Relaxed structures from a DFT study of interstitial O at the Si core of the Frank partial of vacancy type in SiC (P63mc)

They can include metastable forms and reference structures, such as a clean host or a free molecule. Learned potentials proposed many of the starting structures, and made any amorphous part.

The defect in the perfect supercell (C384OSi384, charge -2), relaxed in r2SCAN:
769
Lattice="15.992 -20.1532 0 15.992 20.1532 0 0 0 12.3107" pbc="T T T"
Si 17.783 -17.613 0.022
C 17.785 -15.715 0.001
C 10.655 -13.219 0.003
C 15.993 -13.222 0.004
C 21.324 -13.225 0.003
Si 14.216 -12.598 0
Si 19.545 -12.593 0.003
C 8.881 -10.698 0.002
C 14.214 -10.696 0.002
C 19.547 -10.696 0.003
Si 10.66 -10.076 0.002
Si 15.991 -10.078 0.002
Si 21.322 -10.076 0.002
C 10.66 -8.186 0.002
C 15.991 -8.185 0.002
C 21.323 -8.187 0.002
Si 7.106 -7.558 0.003
Si 12.437 -7.557 0.002
Si 17.768 -7.557 0.002
Si 23.1 -7.557 0.002
C 7.109 -5.664 0.003
C 12.438 -5.661 0.002
C 17.768 -5.661 0.002
C 23.099 -5.663 0.002
Si 5.33 -5.04 0.002
Si 10.66 -5.039 0.002
Si 15.992 -5.039 0.002
Si 21.324 -5.038 0.002
Si 26.656 -5.036 0.002
C 5.336 -3.154 0.003
C 10.662 -3.15 0.002
C 21.321 -3.15 0.002
C 26.652 -3.152 0.002
C 15.991 -3.15 0.002
Si 3.553 -2.521 0
Si 8.883 -2.519 0.002
Si 14.215 -2.519 0.002
Si 19.546 -2.519 0.002
Si 24.882 -2.516 0.002
C 3.575 -0.627 0.009
C 8.888 -0.625 0.003
C 14.215 -0.625 0.002
C 19.543 -0.625 0.002
C 24.872 -0.623 0.003
Si 5.334 -0.001 0.006
Si 10.661 -0.002 0.002
Si 15.991 -0.002 0.002
Si 21.323 -0.001 0.002
C 5.338 1.889 0.003
C 10.664 1.887 0.002
C 15.991 1.887 0.002
C 21.318 1.888 0.002
C 26.629 1.892 0.015
Si 7.107 2.518 0.002
Si 12.438 2.518 0.002
Si 17.768 2.518 0.002
Si 23.099 2.517 0.002
Si 28.404 2.54 0.005
C 7.112 4.414 0.003
C 12.439 4.412 0.002
C 17.767 4.412 0.002
C 23.096 4.414 0.002
C 28.421 4.438 0.016
Si 5.33 5.036 0.002
Si 10.661 5.036 0.002
Si 15.992 5.036 0.002
Si 21.323 5.036 0.002
Si 26.653 5.042 0.005
C 10.661 6.924 0.002
C 15.991 6.923 0.002
C 21.32 6.925 0.002
Si 8.883 7.556 0.002
Si 14.214 7.555 0.002
Si 19.545 7.556 0.002
Si 24.875 7.559 0.002
C 8.883 9.45 0.002
C 14.214 9.447 0.002
C 19.545 9.449 0.003
Si 10.66 10.074 0.002
Si 15.991 10.074 0.002
Si 21.322 10.074 0.003
C 10.659 11.959 0.002
C 15.991 11.957 0.002
C 21.323 11.96 0.004
Si 12.437 12.592 0.002
Si 17.768 12.593 0.003
C 12.435 14.479 0.003
C 17.77 14.48 0.003
Si 15.991 15.113 0.003
C 15.991 16.985 0.003
Si 14.202 17.613 0.021
C 16.053 -18.171 0.103
C 30.152 -0.708 0.091
Si 13.323 -15.105 1.545
Si 18.658 -15.111 1.54
C 13.324 -13.213 1.544
C 18.66 -13.218 1.544
Si 11.549 -12.593 1.541
Si 16.879 -12.596 1.539
C 11.547 -10.695 1.541
C 16.881 -10.696 1.541
C 22.211 -10.7 1.541
Si 7.995 -10.077 1.541
Si 13.326 -10.077 1.54
Si 18.657 -10.076 1.542
C 7.995 -8.188 1.542
C 13.326 -8.186 1.541
C 18.657 -8.186 1.541
C 23.987 -8.19 1.541
Si 9.772 -7.557 1.541
Si 15.103 -7.557 1.541
Si 20.434 -7.557 1.541
Si 25.765 -7.558 1.541
C 9.773 -5.662 1.541
C 15.103 -5.661 1.541
C 20.433 -5.662 1.541
C 25.763 -5.666 1.541
Si 7.995 -5.038 1.541
Si 13.326 -5.039 1.541
Si 18.657 -5.039 1.541
Si 23.989 -5.037 1.54
C 2.664 -3.152 1.54
C 7.998 -3.151 1.542
C 23.985 -3.151 1.54
C 13.327 -3.15 1.541
C 18.656 -3.15 1.54
Si 6.218 -2.519 1.541
Si 11.549 -2.519 1.541
Si 16.88 -2.519 1.541
Si 22.212 -2.519 1.54
Si 27.542 -2.521 1.543
C 0.882 -0.617 1.529
C 6.228 -0.625 1.544
C 11.551 -0.625 1.541
C 16.879 -0.625 1.541
C 22.206 -0.625 1.541
Si 2.649 -0.002 1.534
Si 7.997 -0.001 1.543
Si 13.326 -0.002 1.541
Si 18.656 -0.001 1.54
Si 23.988 -0.001 1.54
C 8.001 1.888 1.541
C 13.328 1.887 1.541
C 18.654 1.887 1.541
C 23.975 1.888 1.545
C 29.315 1.891 1.54
Si 4.448 2.516 1.546
Si 9.773 2.518 1.541
Si 15.103 2.518 1.541
Si 20.433 2.518 1.541
Si 25.756 2.517 1.544
C 4.448 4.416 1.543
C 9.775 4.413 1.541
C 15.103 4.412 1.541
C 20.432 4.413 1.541
C 25.758 4.417 1.543
Si 7.995 5.036 1.541
Si 13.326 5.036 1.541
Si 18.657 5.036 1.541
Si 23.987 5.037 1.542
C 7.997 6.925 1.541
C 13.326 6.923 1.541
C 18.656 6.924 1.541
C 23.985 6.928 1.541
Si 6.218 7.557 1.541
Si 11.549 7.555 1.541
Si 16.88 7.556 1.541
Si 22.21 7.557 1.541
C 11.549 9.448 1.541
C 16.88 9.448 1.541
C 22.209 9.451 1.542
Si 7.995 10.075 1.541
Si 13.326 10.073 1.541
Si 18.656 10.075 1.542
C 13.325 11.957 1.542
C 18.657 11.96 1.542
Si 15.103 12.593 1.542
Si 20.432 12.596 1.541
C 15.101 14.479 1.543
C 20.434 14.489 1.541
Si 13.321 15.101 1.548
Si 18.653 15.119 1.539
Si 16.872 17.654 1.532
Si 15.113 -17.614 1.56
C 15.093 -15.714 1.552
C 29.306 -3.186 1.557
C 27.522 -0.627 1.553
Si 29.309 -0.015 1.554
C 2.688 1.892 1.551
C 15.99 -18.261 3.095
Si 17.766 -17.638 3.078
C 17.768 -15.734 3.078
Si 15.987 -15.111 3.08
C 10.658 -13.224 3.08
C 15.994 -13.217 3.082
C 21.324 -13.225 3.081
Si 14.215 -12.592 3.08
Si 19.545 -12.594 3.081
C 8.883 -10.7 3.08
C 14.215 -10.694 3.081
C 19.547 -10.697 3.081
Si 10.661 -10.076 3.08
Si 15.992 -10.076 3.08
Si 21.322 -10.077 3.08
C 10.66 -8.186 3.08
C 15.992 -8.185 3.08
C 21.322 -8.187 3.08
Si 7.105 -7.556 3.08
Si 12.437 -7.557 3.08
Si 17.768 -7.556 3.08
Si 23.099 -7.557 3.079
C 7.107 -5.663 3.08
C 12.438 -5.661 3.08
C 17.768 -5.661 3.08
C 23.097 -5.664 3.079
Si 5.327 -5.036 3.079
Si 10.66 -5.038 3.08
Si 15.992 -5.039 3.08
Si 21.323 -5.038 3.079
Si 26.652 -5.041 3.081
C 5.33 -3.15 3.08
C 10.662 -3.15 3.08
C 21.32 -3.15 3.079
C 26.647 -3.155 3.082
C 15.991 -3.15 3.08
Si 3.547 -2.515 3.078
Si 8.884 -2.519 3.08
Si 14.215 -2.519 3.08
Si 19.545 -2.519 3.079
Si 24.875 -2.519 3.08
C 3.556 -0.623 3.079
C 8.889 -0.625 3.081
C 14.215 -0.625 3.08
C 19.541 -0.625 3.079
C 24.865 -0.625 3.083
C 30.201 -0.627 3.092
Si 0 -0.002 3.065
Si 5.327 -0.002 3.08
Si 10.662 -0.002 3.08
Si 15.991 -0.002 3.08
Si 21.32 -0.001 3.079
Si 26.646 -0.001 3.081
C 5.342 1.888 3.084
C 10.665 1.887 3.08
C 15.991 1.887 3.08
C 21.315 1.888 3.081
C 26.645 1.89 3.082
Si 7.11 2.517 3.082
Si 12.438 2.518 3.08
Si 17.767 2.518 3.079
Si 23.095 2.518 3.081
Si 28.432 2.516 3.075
C 7.111 4.414 3.081
C 12.439 4.412 3.08
C 17.767 4.412 3.08
C 23.094 4.415 3.08
C 28.424 4.418 3.082
Si 5.33 5.036 3.08
Si 10.661 5.036 3.08
Si 15.992 5.036 3.08
Si 21.321 5.037 3.08
Si 26.652 5.036 3.08
C 10.661 6.924 3.08
C 15.991 6.923 3.08
C 21.32 6.926 3.08
Si 8.883 7.556 3.08
Si 14.214 7.555 3.08
Si 19.545 7.557 3.08
Si 24.876 7.557 3.08
C 8.883 9.45 3.08
C 14.215 9.447 3.08
C 19.545 9.45 3.08
Si 10.66 10.073 3.08
Si 15.991 10.075 3.08
Si 21.321 10.076 3.08
C 10.658 11.958 3.08
C 15.992 11.959 3.081
C 21.322 11.964 3.08
Si 12.436 12.589 3.082
Si 17.767 12.597 3.08
C 12.431 14.474 3.085
C 17.767 14.488 3.08
Si 15.988 15.119 3.078
C 15.989 17.001 3.078
Si 14.21 17.632 3.079
Si 15.105 -17.638 4.619
C 15.101 -15.734 4.619
Si 13.325 -15.118 4.619
Si 18.653 -15.118 4.619
C 13.326 -13.222 4.619
C 18.659 -13.223 4.619
Si 11.55 -12.596 4.619
Si 16.881 -12.592 4.619
C 11.549 -10.698 4.619
C 16.882 -10.694 4.619
C 22.211 -10.7 4.619
Si 7.995 -10.077 4.619
Si 13.327 -10.075 4.619
Si 18.657 -10.075 4.619
C 7.995 -8.188 4.619
C 13.326 -8.185 4.619
C 18.657 -8.185 4.619
C 23.986 -8.191 4.619
Si 9.771 -7.556 4.619
Si 15.103 -7.556 4.619
Si 20.434 -7.556 4.619
Si 25.763 -7.559 4.619
C 9.772 -5.662 4.619
C 15.103 -5.661 4.619
C 20.433 -5.662 4.619
C 25.76 -5.668 4.619
Si 7.994 -5.038 4.619
Si 13.326 -5.039 4.619
Si 18.657 -5.038 4.619
Si 23.987 -5.039 4.619
C 2.663 -3.15 4.619
C 7.997 -3.15 4.619
C 23.982 -3.152 4.619
C 29.312 -3.158 4.619
C 13.327 -3.15 4.619
C 18.656 -3.15 4.619
Si 6.215 -2.518 4.619
Si 11.55 -2.519 4.619
Si 16.88 -2.519 4.619
Si 22.21 -2.519 4.619
Si 27.54 -2.519 4.619
C 0.885 -0.622 4.619
C 6.223 -0.625 4.619
C 11.552 -0.625 4.619
C 16.878 -0.625 4.619
C 22.202 -0.625 4.619
C 27.534 -0.625 4.619
Si 2.66 -0.002 4.619
Si 7.996 -0.002 4.619
Si 13.327 -0.002 4.619
Si 18.656 -0.001 4.619
Si 23.982 -0.001 4.619
Si 29.321 -0.001 4.619
C 2.669 1.89 4.619
C 8.004 1.887 4.619
C 13.328 1.887 4.619
C 18.653 1.887 4.619
C 23.98 1.889 4.619
C 29.313 1.891 4.619
Si 4.441 2.516 4.619
Si 9.775 2.518 4.619
Si 15.103 2.518 4.619
Si 20.431 2.518 4.619
Si 25.764 2.519 4.619
C 4.444 4.415 4.619
C 9.775 4.413 4.619
C 15.103 4.412 4.619
C 20.43 4.413 4.619
C 25.758 4.416 4.619
Si 7.996 5.036 4.619
Si 13.326 5.036 4.619
Si 18.656 5.036 4.619
Si 23.986 5.037 4.619
C 7.997 6.926 4.619
C 13.326 6.923 4.619
C 18.655 6.924 4.619
C 23.985 6.927 4.619
Si 6.218 7.557 4.619
Si 11.549 7.555 4.619
Si 16.88 7.556 4.619
Si 22.21 7.557 4.619
C 11.549 9.448 4.619
C 16.88 9.448 4.619
C 22.209 9.452 4.619
Si 7.995 10.075 4.619
Si 13.327 10.072 4.619
Si 18.656 10.076 4.619
C 13.327 11.955 4.619
C 18.656 11.963 4.619
Si 15.102 12.596 4.619
Si 20.432 12.598 4.619
C 15.101 14.486 4.619
C 20.433 14.49 4.619
Si 13.323 15.111 4.619
Si 18.653 15.119 4.619
Si 16.873 17.641 4.619
C 15.99 -18.261 6.143
C 30.201 -0.627 6.145
Si 17.766 -17.638 6.16
C 17.768 -15.734 6.159
Si 15.987 -15.111 6.157
C 10.658 -13.223 6.157
C 15.994 -13.217 6.155
C 21.324 -13.225 6.157
Si 14.215 -12.592 6.157
Si 19.545 -12.594 6.156
C 8.883 -10.7 6.157
C 14.215 -10.694 6.156
C 19.547 -10.697 6.156
Si 10.661 -10.076 6.157
Si 15.992 -10.076 6.158
Si 21.322 -10.077 6.157
C 10.66 -8.186 6.157
C 15.992 -8.185 6.157
C 21.322 -8.187 6.157
Si 7.105 -7.556 6.157
Si 12.437 -7.557 6.157
Si 17.768 -7.556 6.157
Si 23.099 -7.557 6.158
C 7.107 -5.663 6.157
C 12.438 -5.661 6.157
C 17.768 -5.661 6.157
C 23.097 -5.664 6.158
Si 5.327 -5.036 6.158
Si 10.66 -5.038 6.157
Si 15.992 -5.039 6.158
Si 21.323 -5.038 6.158
Si 26.652 -5.041 6.156
C 5.33 -3.15 6.157
C 10.662 -3.15 6.157
C 21.32 -3.15 6.158
C 26.647 -3.155 6.155
C 15.991 -3.15 6.158
Si 3.547 -2.514 6.16
Si 8.884 -2.519 6.157
Si 14.215 -2.519 6.157
Si 19.545 -2.519 6.158
Si 24.875 -2.519 6.157
C 3.556 -0.623 6.158
C 8.889 -0.625 6.157
C 14.215 -0.625 6.158
C 19.541 -0.625 6.158
C 24.865 -0.625 6.154
Si 0 -0.002 6.173
Si 5.327 -0.002 6.157
Si 10.662 -0.002 6.157
Si 15.991 -0.002 6.158
Si 21.32 -0.001 6.158
Si 26.646 -0.001 6.156
C 5.342 1.888 6.154
C 10.665 1.887 6.158
C 15.991 1.887 6.158
C 21.315 1.888 6.156
C 26.645 1.89 6.155
Si 7.11 2.517 6.156
Si 12.438 2.518 6.158
Si 17.767 2.518 6.158
Si 23.095 2.518 6.156
Si 28.432 2.516 6.162
C 7.111 4.414 6.157
C 12.439 4.412 6.157
C 17.767 4.412 6.158
C 23.094 4.415 6.157
C 28.424 4.418 6.155
Si 5.33 5.036 6.157
Si 10.661 5.036 6.157
Si 15.992 5.036 6.157
Si 21.321 5.037 6.157
Si 26.652 5.036 6.157
C 10.661 6.924 6.157
C 15.991 6.923 6.157
C 21.32 6.926 6.157
Si 8.883 7.556 6.157
Si 14.214 7.555 6.158
Si 19.545 7.557 6.157
Si 24.876 7.557 6.157
C 8.883 9.45 6.157
C 14.215 9.447 6.158
C 19.545 9.45 6.157
Si 10.66 10.073 6.157
Si 15.991 10.075 6.157
Si 21.321 10.076 6.157
C 10.658 11.958 6.157
C 15.992 11.959 6.157
C 21.322 11.964 6.157
Si 12.436 12.589 6.155
Si 17.767 12.597 6.158
C 12.431 14.474 6.152
C 17.767 14.488 6.158
Si 15.988 15.119 6.159
C 15.989 17.002 6.159
Si 14.21 17.632 6.158
Si 15.113 -17.614 7.677
C 15.093 -15.714 7.685
Si 13.323 -15.105 7.692
Si 18.658 -15.111 7.698
C 13.324 -13.213 7.693
C 18.66 -13.218 7.693
Si 11.549 -12.593 7.697
Si 16.879 -12.596 7.698
C 11.547 -10.695 7.696
C 16.881 -10.696 7.696
C 22.211 -10.7 7.696
Si 7.995 -10.077 7.696
Si 13.326 -10.077 7.697
Si 18.657 -10.076 7.696
C 7.995 -8.188 7.695
C 13.326 -8.186 7.696
C 18.657 -8.186 7.696
C 23.987 -8.19 7.696
Si 9.772 -7.557 7.696
Si 15.103 -7.557 7.697
Si 20.434 -7.557 7.696
Si 25.765 -7.558 7.697
C 9.773 -5.662 7.696
C 15.103 -5.661 7.696
C 20.433 -5.662 7.697
C 25.763 -5.666 7.697
Si 7.995 -5.038 7.696
Si 13.326 -5.039 7.696
Si 18.657 -5.039 7.697
Si 23.989 -5.037 7.697
C 2.664 -3.152 7.698
C 7.998 -3.151 7.696
C 23.985 -3.151 7.697
C 29.306 -3.186 7.681
C 13.327 -3.15 7.696
C 18.656 -3.15 7.697
Si 6.218 -2.519 7.696
Si 11.549 -2.519 7.696
Si 16.88 -2.519 7.697
Si 22.212 -2.519 7.697
Si 27.542 -2.521 7.694
C 0.882 -0.617 7.708
C 6.228 -0.625 7.693
C 11.551 -0.625 7.696
C 16.879 -0.625 7.697
C 22.206 -0.625 7.696
C 27.522 -0.627 7.684
Si 2.649 -0.001 7.703
Si 7.997 -0.001 7.695
Si 13.326 -0.002 7.696
Si 18.656 -0.001 7.697
Si 23.988 -0.001 7.697
Si 29.309 -0.015 7.683
C 2.688 1.892 7.687
C 8.001 1.888 7.696
C 13.328 1.887 7.697
C 18.654 1.887 7.696
C 23.975 1.888 7.692
C 29.315 1.891 7.698
Si 4.448 2.516 7.691
Si 9.773 2.518 7.696
Si 15.103 2.518 7.697
Si 20.433 2.518 7.696
Si 25.756 2.517 7.693
C 4.448 4.416 7.694
C 9.775 4.413 7.696
C 15.103 4.412 7.696
C 20.432 4.413 7.696
C 25.758 4.417 7.694
Si 7.995 5.036 7.696
Si 13.326 5.036 7.696
Si 18.657 5.036 7.696
Si 23.987 5.037 7.695
C 7.997 6.925 7.696
C 13.326 6.923 7.696
C 18.656 6.924 7.696
C 23.984 6.928 7.696
Si 6.218 7.557 7.696
Si 11.549 7.555 7.696
Si 16.88 7.556 7.696
Si 22.21 7.557 7.696
C 11.549 9.448 7.696
C 16.88 9.448 7.696
C 22.209 9.451 7.695
Si 7.995 10.075 7.696
Si 13.326 10.073 7.696
Si 18.656 10.075 7.696
C 13.325 11.957 7.695
C 18.657 11.96 7.695
Si 15.103 12.593 7.695
Si 20.432 12.596 7.696
C 15.101 14.479 7.694
C 20.434 14.489 7.697
Si 13.321 15.101 7.689
Si 18.653 15.119 7.698
Si 16.872 17.654 7.705
C 16.052 -18.171 9.134
C 30.152 -0.708 9.146
Si 17.783 -17.613 9.216
C 17.785 -15.715 9.236
Si 15.985 -15.128 9.245
C 10.655 -13.219 9.234
C 15.993 -13.222 9.233
C 21.324 -13.225 9.235
Si 14.216 -12.598 9.237
Si 19.545 -12.593 9.234
C 8.881 -10.698 9.235
C 14.214 -10.696 9.235
C 19.547 -10.696 9.234
Si 10.66 -10.076 9.236
Si 15.991 -10.078 9.235
Si 21.322 -10.076 9.235
C 10.66 -8.186 9.235
C 15.991 -8.185 9.235
C 21.323 -8.187 9.235
Si 7.106 -7.558 9.235
Si 12.437 -7.557 9.235
Si 17.768 -7.557 9.235
Si 23.1 -7.557 9.235
C 7.109 -5.664 9.234
C 12.438 -5.661 9.235
C 17.768 -5.661 9.235
C 23.099 -5.663 9.235
Si 5.33 -5.04 9.236
Si 10.66 -5.039 9.235
Si 15.992 -5.039 9.235
Si 21.324 -5.038 9.235
Si 26.656 -5.036 9.236
C 5.336 -3.154 9.235
C 10.662 -3.15 9.235
C 21.321 -3.15 9.235
C 26.652 -3.152 9.235
C 15.991 -3.15 9.235
Si 3.553 -2.521 9.237
Si 8.883 -2.519 9.235
Si 14.215 -2.519 9.235
Si 19.546 -2.519 9.235
Si 24.882 -2.516 9.235
C 3.575 -0.627 9.228
C 8.888 -0.625 9.235
C 14.215 -0.625 9.235
C 19.543 -0.625 9.235
C 24.872 -0.623 9.234
Si 5.334 -0.001 9.231
Si 10.661 -0.002 9.235
Si 15.991 -0.002 9.235
Si 21.323 -0.001 9.236
Si 26.666 -0.001 9.244
C 5.338 1.889 9.234
C 10.664 1.887 9.235
C 15.991 1.887 9.235
C 21.318 1.888 9.235
C 26.629 1.892 9.222
Si 7.107 2.518 9.235
Si 12.438 2.518 9.235
Si 17.768 2.518 9.235
Si 23.099 2.517 9.235
Si 28.404 2.54 9.232
C 7.112 4.414 9.235
C 12.439 4.412 9.235
C 17.767 4.412 9.235
C 23.096 4.414 9.235
C 28.421 4.438 9.222
Si 5.33 5.036 9.235
Si 10.661 5.036 9.235
Si 15.992 5.036 9.235
Si 21.323 5.036 9.235
Si 26.653 5.042 9.232
C 10.661 6.924 9.235
C 15.991 6.923 9.235
C 21.32 6.925 9.235
Si 8.883 7.556 9.235
Si 14.214 7.555 9.235
Si 19.545 7.556 9.235
Si 24.875 7.559 9.235
C 8.883 9.45 9.235
C 14.214 9.447 9.235
C 19.545 9.449 9.235
Si 10.66 10.074 9.235
Si 15.991 10.074 9.235
Si 21.322 10.074 9.234
C 10.659 11.959 9.235
C 15.991 11.957 9.235
C 21.323 11.96 9.234
Si 12.437 12.592 9.235
Si 17.768 12.593 9.235
C 12.435 14.479 9.234
C 17.77 14.48 9.235
Si 15.99 15.113 9.234
C 15.991 16.985 9.234
Si 14.202 17.613 9.217
Si 31.934 0.041 9.32
Si 15.104 -17.724 10.774
C 15.102 -15.74 10.774
Si 13.336 -15.128 10.774
Si 18.662 -15.105 10.774
C 13.323 -13.222 10.774
C 18.662 -13.213 10.774
Si 11.551 -12.596 10.774
Si 16.878 -12.597 10.774
C 11.547 -10.697 10.774
C 16.88 -10.697 10.774
C 22.211 -10.7 10.774
Si 7.994 -10.077 10.774
Si 13.326 -10.078 10.774
Si 18.656 -10.077 10.774
C 7.995 -8.188 10.774
C 13.326 -8.186 10.774
C 18.657 -8.186 10.774
C 23.987 -8.19 10.774
Si 9.772 -7.557 10.774
Si 15.103 -7.557 10.774
Si 20.434 -7.557 10.774
Si 25.765 -7.557 10.774
C 9.773 -5.662 10.774
C 15.103 -5.661 10.774
C 20.433 -5.662 10.774
C 25.764 -5.665 10.774
Si 7.995 -5.039 10.774
Si 13.326 -5.039 10.774
Si 18.658 -5.039 10.774
Si 23.991 -5.037 10.774
C 2.685 -3.185 10.774
C 7.999 -3.151 10.774
C 23.987 -3.151 10.774
C 29.315 -3.169 10.774
C 13.327 -3.15 10.774
C 18.656 -3.15 10.774
Si 6.218 -2.519 10.774
Si 11.549 -2.519 10.774
Si 16.88 -2.519 10.774
Si 22.214 -2.518 10.774
Si 27.552 -2.5 10.774
C 0.994 -0.707 10.774
C 6.226 -0.625 10.774
C 11.551 -0.625 10.774
C 16.879 -0.625 10.774
C 22.208 -0.624 10.774
C 27.55 -0.618 10.774
Si 2.683 -0.015 10.774
Si 7.996 -0.001 10.774
Si 13.326 -0.002 10.774
Si 18.657 -0.001 10.774
Si 23.991 -0.001 10.774
Si 29.416 0.041 10.774
O 31.094 0.661 10.774
C 2.668 1.891 10.774
C 8.001 1.888 10.774
C 13.327 1.887 10.774
C 18.655 1.887 10.774
C 23.981 1.889 10.774
C 29.196 1.981 10.774
Si 4.436 2.516 10.774
Si 9.773 2.518 10.774
Si 15.103 2.518 10.774
Si 20.434 2.518 10.774
Si 25.766 2.517 10.774
C 4.449 4.417 10.774
C 9.775 4.413 10.774
C 15.103 4.412 10.774
C 20.432 4.413 10.774
C 25.763 4.418 10.774
Si 7.995 5.036 10.774
Si 13.326 5.036 10.774
Si 18.657 5.036 10.774
Si 23.991 5.036 10.774
C 7.996 6.926 10.774
C 13.326 6.923 10.774
C 18.656 6.924 10.774
C 23.985 6.928 10.774
Si 6.217 7.557 10.774
Si 11.549 7.555 10.774
Si 16.88 7.555 10.774
Si 22.211 7.556 10.774
C 11.549 9.448 10.774
C 16.88 9.447 10.774
C 22.209 9.451 10.774
Si 7.995 10.075 10.774
Si 13.326 10.073 10.774
Si 18.656 10.074 10.774
C 13.325 11.957 10.774
C 18.658 11.959 10.774
Si 15.103 12.594 10.774
Si 20.436 12.591 10.774
C 15.102 14.48 10.774
C 20.442 14.477 10.774
Si 13.325 15.113 10.774
Si 18.664 15.102 10.774
Si 16.9 17.613 10.774
Si 31.934 0.041 12.228
Si 15.985 -15.128 12.303
Si 26.666 -0.001 12.304
